Computed values

LAK on r2SCAN geometries gives an O atom (neighbours Ga at 1.93 Å (which has 3 O), In at 2.18 Å (6 O), In at 2.18 Å (5 O), In at 2.23 Å (4 O); 2.77 Å from the defect) at an O vacancy holding one H (charge 0; as H on metal; the missing O was bonded to 2 In and 1 Ga; nearest metals Ga at 2.1 Å, Ga at 2.3 Å, In at 2.5 Å, In at 2.7 Å and In at 3.4 Å) in a-InGaZnO4 (remark: not checked against measurements; a learned potential made the glass; it may ionize in a larger cell; this form is never the stable one in HSE06) a Fermi contact coupling A_iso of ¹⁷O of -87.0 MHz, a ¹⁷O HFC tensor principal value of least magnitude of -80.0 MHz, an oxygen-17 principal hyperfine parameter A of intermediate magnitude of -80.0 MHz and a ¹⁷O HFC tensor principal value of greatest magnitude of -101 MHz.